Q: What does transition-state theory on optB88-vdW//r²SCAN+rVV10 give for the reaction O-H* + Hf(NMe2)4 → O-Hf(NMe2)3* + HNMe2 (Hf(NMe2)4 = tetrakis(dimethylamido)hafnium) at a full inhibitor layer of aniline (bound by aniline + OH* → C6H6N* + H2O; 2.3 per nm²), less one molecule per cell, on hydroxylated monoclinic ZrO$_{2}$($\bar{1}$11) facet bearing 4.5 bridging OH groups per square nanometer (1.33 nm² supercell, gas pressure 10 Pa) (remark: not checked against measurements; other bonds change too; with estimated vibrations)?
A: The log10 γ (γ = reaction probability per collision) at 250 °C is 0.0.

Q: What does transition-state theory on r²SCAN+rVV10 give for the reaction [C4H7O]* + MoCl5 → Cl* + [C4H7O]MoCl4* at a full inhibitor layer of butanal (bound by butanal → C4H7O* + ½ H2; 5.6 per nm²), less one molecule per cell, on clean TiN(100) (1.78 nm² supercell, gas pressure 10 Pa) (remark: not checked against measurements; an upper limit; with estimated vibrations)?
A: The log10 γ (γ = reaction probability per collision) at 400 °C is 0.0.